Calculated properties

Si: the Si(001) surface with 1 B, 1 Cl and 4 H added, structure 21b920 by PBEsol → energy relative to the starting structure -0.17 eV